| Crystal | Symmetry | System | Functional | Remark | Substitution energy [eV] |
|---|---|---|---|---|---|
| ZrSnTeS3 | - | Bi substituting for S (site 1 of 3) in a sheet, 1 in 18 | PBEsol | doubtful | 2.31 |
| RbC2N2I3 | Pmmn | Te substituting for I (1-fold site), 1 in 12 | PBEsol | - | 1.29 |
| magnesium sesquicarbide (Mg2C3) | #14 | point defect Cl_C (2-fold site), substitution level 1/18 | SevenNet-l3i5 (machine-learned potential) | - | 3.84 |
| Pt3Rh | #139 | point defect Fe_Rh, substitution level 1/8 | r2SCAN+rVV10 | - | -1.28 |
| TaTi3C2N2 | #166 | point defect Zr_Ta, substitution level 1/4 | PBEsol | - | -0.01 |
| Mg2SeTe | #160 | point defect Cl_Se, substitution level 1/16 | PET-OMat-S (machine-learned potential) | - | 0.06 |
| Ru2YLaSi2 | #99 | point defect Zr_Y, substitution level 1/4 | rMS-RPBEl | doubtful: it includes the strain energy of another functional's geometry | 0.36 |
| AlGa3As4 | #156 | point defect Te_As (site 6 of 8), substitution level 1/24 | PBEsol | doubtful | 0.80 |
| IrGe4 | #152 | point defect Sn_Ir, substitution level 1/6 | r²SCAN | - | 3.58 |
| Ga2InY5 | #69 | point defect Tl_In, substitution level 1/4 | LDA | doubtful: it includes the strain energy of another functional's geometry | 0.00 |
| Zr3C2Sn | #194 | point defect Mo_Zr (3-fold site), substitution level 1/18 | r²SCAN | doubtful | 2.21 |
| Rb2HgGeSe4 | I-4 | Sr substituting for Rb (8-fold site), 1 in 8 | HSE06 | - | -0.27 |